First-principles data

gaseous Ge(hmds)2, name: bis(bis(trimethylsilyl)amido)germanium / G0W0@ωB97X-D3(BJ)//ωB97X-D3(BJ) / BE of occupied level 1 (levels counted from the highest, degeneracies grouped): 8.0 eV / BE of occupied level 2 (levels counted from the highest, degeneracies grouped): 9.1 eV / BE of occupied level 3 (levels counted from the highest, degeneracies grouped): 9.4 eV / BE of occupied level 4 (levels counted from the highest, degeneracies grouped): 10.3 eV / BE of occupied level 5 (levels counted from the highest, degeneracies grouped): 10.6 eV / BE of occupied level 6 (levels counted from the highest, degeneracies grouped): 10.8 eV
gaseous GaCl3(OMe2), name: trichloro(dimethyl ether)gallium / G0W0@ωB97X-D3(BJ)//ωB97X-D3(BJ) / BE of occupied level 1 (levels counted from the highest, degeneracies grouped): 11.3 eV